Within harmonic transition-state theory on RPBE//rev-vdW-DF2, the reaction Ru(chd)* → Ru* + chd* on Al/Ru-terminated RuAl(110) (chd: 1,3-cyclohexadiene) is found to have a log10 k_fwd (s⁻¹) at 200 °C of -0.3, a log10 k_fwd (s⁻¹) at 300 °C of 1.9, a log10 k_fwd (s⁻¹) at 400 °C of 3.4 and a lg(k_rev/s⁻¹) at 300 °C, site-normalised, unit coverages of 8.0. Within RPBE, Zn segregated at the Σ3 (112)[11̄0] symmetric tilt grain boundary in fcc Ir (one impurity atom per 0.72 nm²) (remark: the same calculation in r2SCAN missed its lab check) is found to have an impurity segregation energy from substitutional solution in bulk iridium, energetically most favourable site (negative if bound) of -0.14 eV. Within r²SCAN on r²SCAN+rVV10 geometries, a Ta atom (in C12H29N3Ta; bonded to 3 N, and to 2 O of the surface) of the adsorbed product of the step O-H* + Ta(NtBu)(NEt2)3 → O-Ta(NtBu)(NEt2)2* + HNEt2 on hydroxylated monoclinic HfO2(-111), with 2.3 terminal OH and 2.3 bridging OH per nm² (coverage 0.76 per nm²) (remark: the product may have lower forms) is found to have a net Bader charge of the tantalum atom in the ground state of 2.60 e, a final-state partial charge on Ta from Bader analysis, including the charge of the core hole of 2.36 e and an extra electrons in the adsorbate's Bader volumes with the core hole relative to the ground state (overestimate of charge transfer) of 0.43. Within harmonic transition-state theory on rev-vdW-DF2, the reaction Rh(CH2CHCH2)2* + H* → Rh(CH2CHCH2)* + CH3CHCH2* on Rh(100) (remark: this method missed its lab check on barriers; the saddle is only one stage's, and another may be higher; DFT didn't follow the whole path) is found to have a log10 of the forward rate constant in site⁻¹ s⁻¹ at 200 °C and unit coverages of 3.3, a log10 of the forward rate constant in site⁻¹ s⁻¹ at 300 °C and unit coverages of 5.0, a log10 of the forward rate constant in site⁻¹ s⁻¹ at 400 °C and unit coverages of 6.2 and a lg(k_rev/s⁻¹) at 300 °C, site-normalised, unit coverages of 8.6. Ni substituting for Ti at the (131) twin boundary in C54 TiSi₂ (solute density 1.37 per nm², axis labels chosen so that a < b < c) was studied in RPBE (remark: not checked against measurements), where its minimum E_seg with respect to an equivalent bulk TiSi₂ site (negative if bound) equals -0.72 eV. Within r²SCAN+rVV10//rev-vdW-DF2, RuF5 adsorbed on Ru(0001) precovered with 11.8 H per nm² (1.02 nm² cell) (remark: the same calculation in rev-vdW-DF2 missed its lab check on clean surfaces) is found to have a chemisorption or physisorption energy (negative if bound) of -3.42 eV and an adsorption energy relative to that on the clean surface (positive = destabilized) of 1.49 eV. gaseous Co(CO)(NO)(PH3) (name: carbonyl(nitrosyl)(phosphine)cobalt) was studied in binary-encounter-Bethe (BEB) theory on G0W0 levels//ωB97X-D3(BJ) (remark: not checked against measurements; spin-contaminated), where its total electron impact ionisation cross-section at 8 eV equals 0.0536 Å², its total electron impact ionisation cross-section at 10 eV equals 0.612 Å², its total electron impact ionisation cross-section at 12 eV equals 1.27 Å², its total electron impact ionisation cross-section at 15 eV equals 2.39 Å², its total electron impact ionisation cross-section at 20 eV equals 5.28 Å² and its total electron impact ionisation cross-section at 30 eV equals 9.79 Å². Al-terminated NiAl(100) with an adlayer of NO (1.0 nm² of surface per periodic cell) was studied in RPBE//rev-vdW-DF2 (remark: not checked against measurements; at best metastable in rev-vdW-DF2), where its mean adsorption energy (per adsorbate, negative for favorable adsorption) at a surface density of 4.0 nm⁻² equals -2.92 eV and its mean adsorption energy (per adsorbate, negative for favorable adsorption) at a surface density of 8.0 nm⁻² equals -2.82 eV. a single Zn adatom on clean MgO(100) was studied in HSE06+D3(BJ)//r²SCAN+rVV10 (remark: the same calculation in r2SCAN+rVV10 missed its lab check on metal adatoms), where its adsorption energy referenced to the isolated gas-phase atom (negative if bound) equals -0.314 eV. Within optB86b-vdW on r²SCAN geometries, Sc diffusion by exchange with a vacancy in Ta₂N (P3̄1m) (on the Ta sublattice, in a pair with one Ta vacancy) (remark: not checked against measurements) is found to have a vacancy–solute binding energy, positive for attraction of -0.01 eV. One impact of a neutral 15 eV Ar atom on β-Si₃N₄(0001), bare and reconstructed (polar angle 0°, aim offset 0.1 Å from the middle of the largest open gap between the top atoms, incoming line 0.24 Å from N (1.7 Å below top) and 1.54 Å from Si (1.9 Å below top), 0 K substrate) was studied in r²SCAN molecular dynamics (remark: one trajectory, not a mean), where its final kinetic energy of the remaining atoms after 206 fs equals 2.60 eV, its potential-energy increase ΔE_p in the final frame, at 206 fs equals 2.11 eV and its energy transferred to the surrounding solid, modelled by damping, over the full 206 fs trajectory equals 6.17 eV. tetragonal (P42/nmc) Hf₀.₅Zr₀.₅O₂ co-doped with 6.25 at.% Ca and 12.5 at.% Ta (cation basis) (stress-free, Hf₁₃Zr₁₃Ta₄Ca₂O₆₄ SQS supercell, one configuration) was studied in HSE06 on r²SCAN+rVV10 geometries (remark: the same calculation in r2SCAN+rVV10 missed its lab check; the tetragonal cell is distorted, and is tetragonal only on average), where its total energy relative to the ferroelectric orthorhombic phase (Pca21) equals 21.6 meV per formula unit.